Computed values

With MACE-MPA-0 (machine-learned potential), we obtain for MgCdZn2Se4 in Amm2 a lowest optical phonon frequency at Γ (imaginary shown as negative) of 38.20 cm⁻¹.
With PET-OMAD-S (machine-learned potential), we obtain for Al₄As₄Ga₃P₃ in R3m, rhombohedral a lowest optical phonon frequency at Γ (imaginary shown as negative) of 37.41 cm⁻¹, an orientation-averaged phonon thermal conductivity at room temperature of 24.85 W m-1 K-1, a κ_L (⊥ c, 300 K) of 28.29 W m-1 K-1, a c-axis κ_lat at room temperature of 17.98 W m-1 K-1 and a Tr(κ_L)/3 at room temperature with zero isotopic mass variance of 25.16 W m-1 K-1.
Calculations on CuIr₃ in P4/mmm, tetragonal with BEEF-vdW yield a lowest optical phonon frequency at Γ (imaginary shown as negative) of 102.3 cm⁻¹.
With HSE12s, we obtain for Ga₂Sc in P6/mmm, hexagonal a lowest optical phonon frequency at Γ (imaginary shown as negative) of 52.37 cm⁻¹.
With r2SCAN, we obtain for Ba₂CaMgSe₄ in P2/m, monoclinic a lowest optical phonon frequency at Γ (imaginary shown as negative) of 54.97 cm⁻¹, a mean electronic dielectric constant ε_∞ of 5.315 and a direction-averaged n(0) of 2.305.
With HSE06, we obtain for β-strontium monoaluminate in P6₃22, hexagonal a lowest optical phonon frequency at Γ (imaginary shown as negative) of -110.7 cm⁻¹.
Calculations on AsISr₂ in R-3m, rhombohedral (-1.5% uniaxial strain along [1-100]) with CHGNet 0.3.0+D3(BJ) (machine-learned potential) yield a lowest optical phonon frequency at Γ (imaginary shown as negative) of 71.18 cm⁻¹.
Calculations on BeCu₂S₃SeSn in P1, triclinic with HSE06 yield a lowest optical phonon frequency at Γ (imaginary shown as negative) of 73.83 cm⁻¹.
With PET-OMAD-S+D3(BJ) (machine-learned potential), we obtain for AgBi₂CuSe₄ in I-4, tetragonal (at 4 GPa) a lowest optical phonon frequency at Γ (imaginary shown as negative) of -46.86 cm⁻¹.
Calculations on BrCs₂F₅KMo in I4mm, tetragonal with r2SCAN yield a lowest optical phonon frequency at Γ (imaginary shown as negative) of 47.32 cm⁻¹.
Calculations on C4F12P2 in P-1 (at 0.5 GPa) with PET-MAD-S 1.6+D3(BJ) (machine-learned potential) yield a lowest optical phonon frequency at Γ (imaginary shown as negative) of 25.47 cm⁻¹.
With PET-OMat-S (machine-learned potential), we obtain for GaIn₃Se₂Y₄ in Pm, monoclinic (+1.6% uniaxial strain along [010]) a lowest optical phonon frequency at Γ (imaginary shown as negative) of 59.72 cm⁻¹.
With PET-OMat-S (machine-learned potential), we obtain for ZrPt8 in I4/mmm a lowest optical phonon frequency at Γ (imaginary shown as negative) of 90.40 cm⁻¹.
With PBEsol, we obtain for Al₅GaN₆ in P3m1, trigonal (-3% uniaxial strain along [0001]) a lowest optical phonon frequency at Γ (imaginary shown as negative) of 98.03 cm⁻¹, an orientation-averaged phonon thermal conductivity at room temperature of 135.4 W m-1 K-1, a κ_L (⊥ c, 300 K) of 173.5 W m-1 K-1 and a Tr(κ_L)/3 at room temperature with zero isotopic mass variance of 139.9 W m-1 K-1.
Calculations on CaLaPdZn₂ in Imm2, orthorhombic with SevenNet-l3i5 (machine-learned potential) yield a lowest optical phonon frequency at Γ (imaginary shown as negative) of 63.69 cm⁻¹.
Calculations on C₄SiTaZr₂ in P3m1, trigonal (+3% biaxial strain in the (11-20) plane) with r2SCAN yield a lowest optical phonon frequency at Γ (imaginary shown as negative) of 55.72 cm⁻¹.
With PET-MAD-S 1.6 (machine-learned potential), we obtain for Mo6IrAl in Pm-3 a lowest optical phonon frequency at Γ (imaginary shown as negative) of 109.6 cm⁻¹.
With PBEsol, we obtain for AgNi₄ in R-3m, rhombohedral a lowest optical phonon frequency at Γ (imaginary shown as negative) of 66.17 cm⁻¹.
With r²SCAN+D3(BJ)-ATM, we obtain for ZnCd2C3N6 in C2/m (-1% biaxial strain in the (010) plane) a lowest optical phonon frequency at Γ (imaginary shown as negative) of 85.47 cm⁻¹, a mean electronic dielectric constant ε_∞ of 4.282 and a direction-averaged n(0) of 2.069.
Calculations on CuLa₂N₂ in I4/mmm, tetragonal with PBEsol yield a lowest optical phonon frequency at Γ (imaginary shown as negative) of 117.4 cm⁻¹, a ρ_ab (phonon-limited, 300 K) of 18.31 micro-ohm cm, a phonon-limited resistivity along the c axis at room temperature of 22.27 micro-ohm cm, an electron-phonon mass enhancement parameter λ of 0.286 and a conduction-electron mean free path at room temperature of 10.02 nm.
Calculations on Hg4CdSe2Te3 in Imm2 with PET-OMat-S (machine-learned potential) yield a lowest optical phonon frequency at Γ (imaginary shown as negative) of 20.72 cm⁻¹.
Calculations on ZrTiO4 in Pmc21 with r2SCAN yield a lowest optical phonon frequency at Γ (imaginary shown as negative) of 32.15 cm⁻¹, an orientation-averaged phonon thermal conductivity at room temperature of 3.199 W m-1 K-1 and a Tr(κ_L)/3 at room temperature with zero isotopic mass variance of 3.204 W m-1 K-1.
With GAM, we obtain for Hf₃MgN₄ in Pm-3m, cubic (+3.6% shear strain between [001] and [110]) a lowest optical phonon frequency at Γ (imaginary shown as negative) of 139.0 cm⁻¹.
Calculations on potassium niobium oxide (KNbO₃) in P4mm, tetragonal (-4.5% uniaxial strain along [001], other dimensions held) with LDA yield a lowest optical phonon frequency at Γ (imaginary shown as negative) of -206.7 cm⁻¹.
Calculations on CsI₂K₂ORb in I4mm, tetragonal with r2SCAN yield a lowest optical phonon frequency at Γ (imaginary shown as negative) of 33.77 cm⁻¹, a mean electronic dielectric constant ε_∞ of 2.837 and a direction-averaged n(0) of 1.684.
Calculations on CuMoV₂ in Fm-3m, cubic with r2SCAN yield a lowest optical phonon frequency at Γ (imaginary shown as negative) of 185.9 cm⁻¹, an electron-phonon mass enhancement parameter λ of 0.740 and a conduction-electron mean free path at room temperature of 1.614 nm.
With PBEsol, we obtain for As₂CsK₂RbZn in R3m, rhombohedral a lowest optical phonon frequency at Γ (imaginary shown as negative) of 29.58 cm⁻¹.
With vdW-DF3-opt1, we obtain for S₃SeZr₂ in Pm, monoclinic a lowest optical phonon frequency at Γ (imaginary shown as negative) of 69.36 cm⁻¹.
With SG4, we obtain for BaNiZn in P-6m2, hexagonal a lowest optical phonon frequency at Γ (imaginary shown as negative) of 93.20 cm⁻¹.
Calculations on Ag₂Te₄TiZn in I-4, tetragonal with LDA yield a lowest optical phonon frequency at Γ (imaginary shown as negative) of 31.38 cm⁻¹.
With PBEsol, we obtain for K₃NaO₁₀Te₄ in Pm, monoclinic a lowest optical phonon frequency at Γ (imaginary shown as negative) of -105.3 cm⁻¹, a mean electronic dielectric constant ε_∞ of 3.137 and a direction-averaged n(0) of 1.771.
Calculations on ClMgO in C2/m, monoclinic with rVV10 yield a lowest optical phonon frequency at Γ (imaginary shown as negative) of -209.9 cm⁻¹.